When the initial uptake of MoCl5 after the inhibitor butylphosphonic acid (100 Pa; a full layer wherever it stays) on clean Cu(111) surface versus an a-SiO2 surface with 4.1 OH groups per nm² (precursor at 10 Pa) is calculated with transition-state theory on rev-vdW-DF2//r²SCAN+rVV10 (no better than guessing on published processes) (remark: this method missed its lab check on sticking probabilities; first steps on ideal surfaces, not a film's selectivity; one patch of a glass that a learned potential made; the slab has a lower form; this approach missed its lab check on selectivity; uptake on Cu(111) is rough; uptake on SiO2 is rough), the log10 of the uptake rate on Cu(111) over that on SiO2 (550 °C) is 4.3.